{"formula": "Ta", "sg": "Im-3m", "case": "randomly placed Zn atoms on Ta sites, 3.0 per 100 lattice sites", "xc": "DFT-PBEsol", "density [g/cc]": 16.9, "relative volume difference from the pristine crystal with the same number of sites (uncertain by 0.5 percentage points or more) [%]": -0.6}
{"formula": "tetragonal SrTiO3", "sg": "I4/mcm", "case": "Cr on Ti's site, charge 0, spin 1, about C1 symmetry, nucleus: O with 1 Ti at 1.90 Å, 1 Cr at 1.99 Å and 3 Sr at 2.68 to 2.77 Å, 1.99 Å from the atom with the most spin", "xc": "hybrid DFT (HSE06)", "remark": "some of the distortion may be the host's own", "atomic p spin population ρp (PAW sphere) [electrons]": -0.008}
{"formula": "bare (101) surface of anatase TiO2", "case": "C atom (bonded to 3 H and Al; C-Al 1.97 Å) of intact adsorbed AlMe2Cl, θ = 0.86 nm⁻²", "xc": "HSE06 ΔSCF on r2SCAN+rVV10 geometries", "remark": "not checked against measurements", "shift in C 1s binding energy from that of C bonded to 3 H and Al in gas-phase dimethylaluminum chloride (DMAC) [eV]": -1.55}
{"formula": "ordered Mg0.25Zn0.75Se", "sg": "P-43m, no. 215", "case": "As_Se, alloy with ordered site occupancies", "xc": "DFT (r2SCAN)", "remark": "this charge state isn't settled", "Bader charge of the As atom in charge state +1 [e]": -0.64}
{"formula": "heavily doped GaSb (F-43m) with 1.56% substitution of Ga by Sn ([Sn] = 2.7×10²⁰ cm⁻³)", "case": "periodic impurities in the neutral charge state, lattice vectors from r2SCAN+rVV10 before doping", "xc": "DFT (r2SCAN)", "remark": "the same calculation in HSE06 missed its lab check", "relative change in optical effective mass due to spin-orbit coupling for the undoped host with rigid bands at the same electron density [%]": 1}
{"formula": "amorphous In-Ga-Zn oxide (In:Ga:Zn = 2:1:3)", "case": "In atom (neighbours O at 2.07, 2.14, 2.19 and 2.24 Å; H at 1.89 Å; nearest metal Zn at 2.99 Å; 1.89 Å from the defect) at an O vacancy holding two H (charge +2; as one H on metal and a hydroxyl; the missing O was bonded to 4 In; nearest metals In at 2.2 Å, In at 2.2 Å, In at 2.5 Å, Zn at 3.0 Å and In at 3.1 Å)", "xc": "HSE06 on r2SCAN geometries", "remark": "such values missed their lab check, which had only other elements; a learned potential made the glass; includes a lasting rearrangement of the glass", "¹¹⁵In NMR quadrupolar coupling parameter C_Q [MHz]": 284, "quadrupolar asymmetry parameter ηQ": 0.56}
{"formula": "a-In-Al-Zn-O (In:Al:Zn = 3:1:2) containing an H_i defect", "case": "charge +1, hydroxyl O bonded to Zn at 1.98 Å and In at 2.19 and 2.42 Å, next O at 1.65 Å from H", "xc": "DFT (r2SCAN)", "remark": "a learned potential made the glass; this method's wavenumbers just missed their lab check", "harmonic ν(O-H) [cm-1]": 3124, "length of the O–H bond [angstrom]": 0.993, "q_Bader(H) [e]": 0.61}
{"formula": "non-crystalline In–Ga–Zn oxide with [In]:[Ga]:[Zn] = 1:3:6", "case": "H atom (neighbours Ga at 1.64 Å (which has 4 O), Zn at 1.78 Å (4 O); nearest O at 2.44 and 2.47 Å) at an O vacancy holding one H (charge 0; as H on metal; the missing O was bonded to 1 Ga and 3 Zn; nearest metals Zn at 1.5 Å, Ga at 2.0 Å, Zn at 2.5 Å, Ga at 3.1 Å and Zn at 3.1 Å)", "xc": "DFT (r2SCAN)", "remark": "a learned potential made the glass; this form is never the stable one in HSE06", "site-projected s spin magnetisation (PAW sphere) [electrons]": 0.004}
{"formula": "(100) surface of MgO, initially bare, where 11.4 O per nm² are each replaced by 2 F", "case": "recoil ejection of MgF from the surface, kick along the outward normal to the entire MgF group with the ligands it shares with neighbours, 4 Mg–F and 1 F–Mg surface bonds, Mg 0.45 Å beneath the top atom, cell area 1.41 nm², 0 K", "xc": "DFT (r2SCAN)", "mean Mg-F bond length between it and the substrate before the kick [angstrom]": 1.96, "initial length of the F–Mg bond to the surface [angstrom]": 1.87, "d_Mg–F (intragroup, before kick) [angstrom]": 1.86, "net Bader (AIM) charge on the group in the pre-recoil state [e]": 0.86, "Bader partial charge on the recoil magnesium atom before it is kicked [e]": 1.71, "mean Bader charge on the bonded F neighbors before the kick [e]": -0.87}
{"formula": "Si(100)-(2×1), with one F on each dimer atom", "case": "C atom (bonded to H, 2 C and Hf; one of 5 alike) of intact adsorbed HfCp(NMe2)3, coverage 0.85 per nm²", "xc": "HSE06 ΔSCF on r2SCAN+rVV10 geometries", "remark": "its lab check passed, but had no case like this; partly dissociated, with a bond stretched by over 18%; at best metastable, as a reacted form is lower", "binding energy Eb of the carbon 1s level with respect to the vacuum level of the surface without adsorbates (calibrated to one measured line) [eV]": 290.67}
{"formula": "MoI4 + SiCl2 → Mo(SiCl2I)I3 (insertion, gas phase)", "xc": "ωB97M-V//ωB97X-D3(BJ)", "remark": "this method missed its lab check on transition metals' reaction enthalpies; the bond is only partly broken in the product", "enthalpy change from reactants to products at 298 K [kJ/mol]": -112.3, "ΔrG(100 °C, 1 bar) [kJ/mol]": -50.8, "ΔrG(200 °C, 1 bar) [kJ/mol]": -33.4, "ΔrG(300 °C, 1 bar) [kJ/mol]": -16.1, "ΔrG(400 °C, 1 bar) [kJ/mol]": 1.1}
{"formula": "tantalum diboride", "sg": "P6/mmm, no. 191", "case": "Ag diffusing by the vacancy mechanism, Ta-site substitutional–vacancy pair, vacancy also on the Ta site", "xc": "DFT (r2SCAN)", "remark": "not checked against measurements; the ideal crystal is unstable in this method", "vacancy–solute binding energy, positive for attraction [eV]": 0.18}